First-principles data

r2SCAN+rVV10 run on NH2-terminated α-cristobalite SiO2(101) (4.9 NH2/nm²), band of the symmetric N-H stretch of hydrogen-bonded NH2 bonded to Si (one mode per cell) at the reacting site after the step N-H* + Hf(NEtMe)4 → N-Hf(NEtMe)3* + HNEtMe, cell area 1.6 nm² (remark: one of several forms of this termination; the product may have lower forms) finished: ⟨d⟩ of the stretching bonds = 1.014 Å, interatomic force constant along the bond axis, from the Cartesian Hessian = 40.3 eV/Å², HB length (H...N) = 2.16 Å